Computed values

RbIrCl₆ (R-3m) by r2SCAN+rVV10 -> electron mass m* in the basal (ab) plane 5.3 m_e, electron effective mass along [001] 13 m_e